Within WC, Mn₂CoIrPt₄ in P4/mmm (superlattice, 1/1 stacking) is found to have an electronic density of states near the Fermi level (within about 0.4 eV) of 1.065 states/eV per atom, a spin polarisation in the vicinity of the Fermi level of 27.17 %, a largest on-site spin moment of 3.238 μB, a MAE (positive for easy axis) of 0.949 meV atom⁻¹, a K_u of 11.10 MJ/m³ and an orbital moment of the most magnetic element of 0.084 μB.